Relaxed structures from a DFT study of WCl5 adsorbed on bare GaAs(110)

They can include metastable forms and reference structures, such as a clean host or a free molecule. Learned potentials proposed many of the starting structures, and made any amorphous part.

A slab (As30Cl5Ga30W, net moment 1 μB), relaxed in r2SCAN+rVV10 with the first 24 atoms held:
66
Lattice="11.9803 0 0 0 11.2952 0 0 0 29" pbc="T T F"
As 1.997 1.584 5
As 5.99 1.583 5.001
As 9.984 1.584 5
As 1.997 7.231 5
As 5.99 7.231 5
As 9.984 7.231 5
Ga 0 0.397 5.671
Ga 3.993 0.396 5.671
Ga 7.987 0.396 5.671
Ga 0 6.044 5.671
Ga 3.993 6.044 5.671
Ga 7.987 6.044 5.671
Ga 1.996 2.787 7.159
Ga 5.99 2.787 7.159
Ga 9.984 2.787 7.159
As 0 4.211 7.239
As 3.993 4.21 7.239
As 7.987 4.21 7.239
Ga 1.997 8.434 7.158
Ga 5.99 8.434 7.159
Ga 9.984 8.434 7.158
As 0 9.858 7.238
As 3.994 9.858 7.238
As 7.987 9.858 7.238
Ga 3.989 0.016 9.214
Ga 7.993 0.014 9.223
As 1.992 1.438 9.235
As 5.991 1.441 9.23
As 9.99 1.435 9.233
Ga 0 5.626 9.246
Ga 3.979 5.64 9.239
Ga 7.999 5.643 9.231
As 1.989 7.076 9.235
As 5.989 7.06 9.223
As 9.991 7.075 9.232
Ga 0.002 11.289 9.24
As 3.99 4.197 11.232
As 7.992 4.182 11.212
As 11.977 4.17 11.233
Ga 5.998 8.535 11.191
As 0.002 9.866 11.245
As 3.979 9.894 11.191
As 8.002 9.902 11.207
Ga 2.002 2.744 11.345
Ga 9.98 2.729 11.348
Ga 5.986 2.756 11.33
Ga 2.002 8.444 11.297
Ga 9.977 8.452 11.286
Ga 11.972 0.393 12.847
Ga 0.008 6.016 12.77
Ga 3.892 5.999 12.826
Ga 8.116 5.997 12.772
Ga 4.033 0.306 12.919
Ga 7.94 0.247 13.004
As 6.008 7.149 13.248
As 2.011 1.547 13.497
As 9.958 1.546 13.502
As 5.988 1.614 13.475
As 1.96 7.254 13.48
As 10.028 7.253 13.463
Cl 4.32 9.702 14.741
Cl 7.759 9.928 14.92
W 6.049 8.339 15.645
Cl 7.747 6.963 16.209
Cl 4.495 6.786 16.314
Cl 5.859 9.542 17.582

A slab (As30Cl5Ga30W, net moment 1 μB), relaxed in r2SCAN+rVV10 with the first 24 atoms held:
66
Lattice="11.9803 0 0 0 11.2952 0 0 0 29" pbc="T T F"
As 1.997 1.584 5
As 5.99 1.583 5.001
As 9.984 1.584 5
As 1.997 7.231 5
As 5.99 7.231 5
As 9.984 7.231 5
Ga 0 0.397 5.671
Ga 3.993 0.396 5.671
Ga 7.987 0.396 5.671
Ga 0 6.044 5.671
Ga 3.993 6.044 5.671
Ga 7.987 6.044 5.671
Ga 1.996 2.787 7.159
Ga 5.99 2.787 7.159
Ga 9.984 2.787 7.159
As 0 4.211 7.239
As 3.993 4.21 7.239
As 7.987 4.21 7.239
Ga 1.997 8.434 7.158
Ga 5.99 8.434 7.159
Ga 9.984 8.434 7.158
As 0 9.858 7.238
As 3.994 9.858 7.238
As 7.987 9.858 7.238
As 1.996 1.423 9.22
As 5.99 1.421 9.236
As 9.986 1.423 9.22
Ga 0.001 5.647 9.222
Ga 3.992 5.659 9.226
Ga 7.989 5.658 9.226
As 1.991 7.077 9.221
As 5.991 7.086 9.243
As 9.991 7.077 9.22
Ga 0.001 11.28 9.238
Ga 3.985 11.28 9.254
Ga 7.996 11.28 9.253
Ga 5.99 2.943 11.176
As 0 4.225 11.204
As 3.948 4.238 11.234
As 8.033 4.238 11.234
As 0.001 9.844 11.233
As 3.98 9.825 11.223
As 8.002 9.822 11.221
Ga 1.97 2.77 11.282
Ga 10.01 2.77 11.282
Ga 1.991 8.404 11.304
Ga 5.991 8.416 11.343
Ga 9.992 8.403 11.303
Ga 0 0.405 12.778
Ga 0 6.036 12.799
Ga 3.992 6.055 12.828
Ga 7.99 6.056 12.828
Ga 3.823 0.16 13.001
Ga 8.16 0.158 12.997
As 5.993 1.379 13.086
As 1.958 1.635 13.439
As 10.023 1.634 13.439
As 1.986 7.234 13.481
As 5.991 7.225 13.51
As 9.996 7.235 13.481
Cl 4.251 10.619 15.139
Cl 7.729 10.615 15.133
W 5.992 1.176 15.593
Cl 4.354 2.697 15.943
Cl 7.633 2.696 15.947
Cl 6.003 0.18 17.642

A slab (As30Cl5Ga30W, net moment 1 μB), relaxed in r2SCAN+rVV10 with the first 24 atoms held:
66
Lattice="11.9803 0 0 0 11.2952 0 0 0 29" pbc="T T F"
As 1.997 1.584 5
As 5.99 1.583 5.001
As 9.984 1.584 5
As 1.997 7.231 5
As 5.99 7.231 5
As 9.984 7.231 5
Ga 0 0.397 5.671
Ga 3.993 0.396 5.671
Ga 7.987 0.396 5.671
Ga 0 6.044 5.671
Ga 3.993 6.044 5.671
Ga 7.987 6.044 5.671
Ga 1.996 2.787 7.159
Ga 5.99 2.787 7.159
Ga 9.984 2.787 7.159
As 0 4.211 7.239
As 3.993 4.21 7.239
As 7.987 4.21 7.239
Ga 1.997 8.434 7.158
Ga 5.99 8.434 7.159
Ga 9.984 8.434 7.158
As 0 9.858 7.238
As 3.994 9.858 7.238
As 7.987 9.858 7.238
As 1.996 1.427 9.245
As 5.99 1.424 9.223
As 9.984 1.423 9.221
Ga 7.987 5.644 9.219
Ga 3.996 5.661 9.223
Ga 11.978 5.662 9.223
As 1.996 7.087 9.241
As 6 7.074 9.216
As 9.974 7.076 9.218
Ga 7.986 11.283 9.237
Ga 4 11.279 9.255
Ga 11.974 11.278 9.257
Ga 1.996 2.954 11.193
As 4.039 4.248 11.231
As 7.985 4.227 11.205
As 11.933 4.247 11.231
As 4.013 9.814 11.219
As 7.986 9.841 11.228
As 11.96 9.817 11.227
Ga 6.013 2.775 11.284
Ga 9.958 2.778 11.278
Ga 1.996 8.417 11.339
Ga 5.999 8.399 11.296
Ga 9.973 8.4 11.3
Ga 7.975 0.399 12.774
Ga 7.985 6.037 12.801
Ga 3.997 6.061 12.829
Ga 11.973 6.061 12.827
Ga 4.148 0.174 12.969
Ga 11.821 0.184 12.974
As 2.003 1.365 13.062
As 6.021 1.625 13.437
As 9.934 1.627 13.426
As 1.995 7.229 13.509
As 6.002 7.24 13.481
As 9.969 7.239 13.483
Cl 3.659 10.714 15.15
Cl 0.254 10.757 15.201
W 1.965 1.296 15.617
Cl 0.325 2.822 15.744
Cl 3.596 2.828 15.966
Cl 2.076 0.336 17.68

A slab (As30Cl5Ga30W, net moment 1 μB), relaxed in r2SCAN+rVV10 with the first 24 atoms held:
66
Lattice="11.9803 0 0 0 11.2952 0 0 0 29" pbc="T T F"
As 1.997 1.584 5
As 5.99 1.583 5.001
As 9.984 1.584 5
As 1.997 7.231 5
As 5.99 7.231 5
As 9.984 7.231 5
Ga 0 0.397 5.671
Ga 3.993 0.396 5.671
Ga 7.987 0.396 5.671
Ga 0 6.044 5.671
Ga 3.993 6.044 5.671
Ga 7.987 6.044 5.671
Ga 1.996 2.787 7.159
Ga 5.99 2.787 7.159
Ga 9.984 2.787 7.159
As 0 4.211 7.239
As 3.993 4.21 7.239
As 7.987 4.21 7.239
Ga 1.997 8.434 7.158
Ga 5.99 8.434 7.159
Ga 9.984 8.434 7.158
As 0 9.858 7.238
As 3.994 9.858 7.238
As 7.987 9.858 7.238
As 2.014 1.397 9.217
As 5.979 1.409 9.221
As 9.985 1.357 9.175
Ga 0.009 5.692 9.209
Ga 3.985 5.652 9.232
Ga 7.974 5.686 9.215
As 1.999 7.109 9.24
As 5.971 7.084 9.218
As 9.985 7.112 9.259
Ga 4.002 11.241 9.26
Ga 0.033 11.252 9.284
Ga 7.948 11.258 9.258
Ga 9.991 3.062 10.882
Ga 2.022 2.805 11.218
As 4.016 4.224 11.213
As 0.059 4.273 11.184
As 7.944 4.266 11.19
As 7.983 9.803 11.225
Ga 5.995 2.764 11.266
As 4.002 9.797 11.262
As 11.951 9.849 11.331
Ga 6.009 8.326 11.355
Ga 9.973 8.338 11.444
Ga 1.98 8.38 11.38
Ga 3.997 0.404 12.741
Cl 9.9 1.542 12.815
Ga 4.019 6.02 12.85
Ga 0.332 0.195 13.091
Ga 8.078 5.82 13.075
Ga 11.979 5.804 13.1
Ga 7.433 11.156 13.127
As 2.106 1.732 13.427
As 5.917 1.655 13.46
As 6.044 7.139 13.52
As 2.002 7.166 13.504
As 10.021 7.168 13.577
Cl 8.326 3.937 14.809
As 11.921 3.908 14.867
Cl 8.151 10.357 14.994
W 10.203 2.477 15.079
Cl 11.39 0.272 15.241
Cl 9.746 2.272 17.297
